DFT results

Crystal & System & Theory & Remark & Core-level O 1s binding-energy shift (relative to the mean line 3 to 5.5 Å from the metal in the amorphous Al2O3 without the defect) [eV] & Initial-state part of the O 1s shift (relative to the mean line 3 to 5.5 Å from the metal in the amorphous Al2O3 without the defect) [eV] & Final-state (screening) part of the O 1s shift (relative to the mean line 3 to 5.5 Å from the metal in the amorphous Al2O3 without the defect) [eV] \\
\hline
Mo(110)/a-Al$_2$O$_3$/Mo(110) MIM structure with 6.2 added oxygen atoms per nm² & O atom (bonded to 1 Al at 1.81 Å and 2 Mo at 1.97 to 2.06 Å; 2.5 Å from the defect's centre; 1.3 Å outside the electrode's outer plane) at a Mo vacancy (0.3 Å outside the electrode's outer plane) in a stack & PBEsol ΔSCF on r2SCAN geometries & atoms' shifts narrowly missed their lab check; one small model of the interface; the stack has a lower, rebuilt form; the shift's zero is unsure by a few tenths of an eV & -1.59 & -0.06 & -1.53 \\